HSE06 on r2SCAN geometries gives a Ga atom (bonded to 4 O; 3.19 Å from the defect) at an O vacancy holding one H (charge +1; as H on metal; the missing O was bonded to 2 Ga and 1 Zn; nearest metals Ga at 1.9 Å, Zn at 2.0 Å, Ga at 2.5 Å, Ga at 2.5 Å and Zn at 3.5 Å) in amorphous gallium zinc oxide with an atomic Ga:Zn ratio of 2:1 (remark: such values missed their lab check; a learned potential made the glass; includes a lasting rearrangement of the glass) a C_Q(⁷¹Ga) of 19.1 MHz.